Hydrogen at an interstitial site (H_i) in K2CdO2 [Pbcn] (growth conditions giving the lowest defect formation energy) was studied in r2SCAN with HSE06 band edges (remark: further charges may be stable), where its ΔEf(q = +1) with the Fermi energy at the VBM equals -0.97 eV and its ΔEf(q = -1) with the Fermi energy at the VBM equals 4.63 eV.
Within r2SCAN+rVV10 with HSE06 band edges, a copper atom occupying a magnesium lattice site (Cu_Mg) in MgTe [F-43m] (growth conditions giving the lowest defect formation energy) is found to have a ΔEf(q = +1) with the Fermi energy at the VBM of 0.80 eV, a ΔEf(q = 0) with the Fermi energy at the VBM of 1.01 eV and a ΔEf(q = -1) with the Fermi energy at the VBM of 2.09 eV.
Within r2SCAN+rVV10 with HSE06 band edges, a bismuth atom occupying a sulfur lattice site (Bi_S) in tungstenite (WS2) [P6_3/mmc] (growth conditions giving the lowest defect formation energy) is found to have a ΔEf(q = +1) with the Fermi energy at the VBM of 2.13 eV, a ΔEf(q = 0) with the Fermi energy at the VBM of 1.86 eV and a ΔEf(q = -1) with the Fermi energy at the VBM of 2.16 eV.
An aluminum atom occupying a magnesium lattice site (Al_Mg) in ordered Mg0.2Zn0.8S [P3m1] (1a site, fractional coordinates 0, 0, 0.2, growth limit where the defect forms most readily) was studied in r2SCAN with HSE06 band edges, where its ΔEf(q = +1) with the Fermi energy at the VBM equals -2.25 eV, its ΔEf(q = 0) with the Fermi energy at the VBM equals 1.15 eV and its ΔEf(q = -1) with the Fermi energy at the VBM equals 5.08 eV.
Within r2SCAN with HSE06 band edges, a phosphorus atom occupying a silicon lattice site (P_Si) in wurtzite-derived ZnSiN2 (growth conditions giving the lowest defect formation energy) is found to have a ΔEf(q = +1) with the Fermi energy at the VBM of -2.16 eV, a ΔEf(q = 0) with the Fermi energy at the VBM of 2.63 eV and a ΔEf(q = -1) with the Fermi energy at the VBM of 7.74 eV.
A titanium vacancy (V_Ti) in pseudobrookite MgTi2O5 (growth conditions giving the lowest defect formation energy) was studied in r2SCAN with HSE06 band edges (remark: further charges may be stable), where its ΔEf(q = +2) with the Fermi energy at the VBM equals 4.13 eV, its ΔEf(q = +1) with the Fermi energy at the VBM equals 4.71 eV, its ΔEf(q = 0) with the Fermi energy at the VBM equals 5.92 eV, its ΔEf(q = -1) with the Fermi energy at the VBM equals 7.52 eV, its ΔEf(q = -2) with the Fermi energy at the VBM equals 9.73 eV and its ΔEf(q = -3) with the Fermi energy at the VBM equals 12.19 eV.
Within r2SCAN with HSE06 band edges, a nitrogen vacancy (V_N) in Mg3BN3 [P6_3/mmc] (2c site (1/3, 2/3, 0.25), most favorable growth conditions for the defect) (remark: further charges may be stable) is found to have a ΔEf(q = +3) with the Fermi energy at the VBM of -0.48 eV, a ΔEf(q = +2) with the Fermi energy at the VBM of -1.13 eV, a ΔEf(q = +1) with the Fermi energy at the VBM of -0.78 eV and a ΔEf(q = 0) with the Fermi energy at the VBM of 1.68 eV.
A holmium atom occupying a lanthanum lattice site (Ho_La) in La2Zn2O5 [Pnma] (growth conditions giving the lowest defect formation energy) was studied in r2SCAN with HSE06 band edges, where its ΔEf(q = 0) with the Fermi energy at the VBM equals 0.49 eV.